DFT results

In2BAs3 [P3m1], neutral As vacancy (site 5 of 6), 48-atom cell, from the pure elements by PET-OMat-S (machine-learned potential) => defect formation energy 1.14 eV
monoclinic TaTe2 [C2/m] by vdW-DF-cx => density of states within about 0.4 eV of the Fermi level 0.405 states/eV per atom